{"formula": "rubidium scandium fluoride (RbScF4)", "sg": "Cmc2_1", "xc": "r2SCAN+rVV10", "bulk elastic modulus [GPa]": 36}
{"formula": "calcium aluminum oxide (CaAl2O4)", "sg": "Cmcm", "xc": "r2SCAN", "bulk elastic modulus [GPa]": 199}
{"formula": "OsSbTe", "sg": "P2_1/c", "xc": "r2SCAN", "bulk elastic modulus [GPa]": 127}
{"formula": "CoNiSiP", "sg": "P4/nmm", "xc": "r2SCAN", "bulk elastic modulus [GPa]": 195}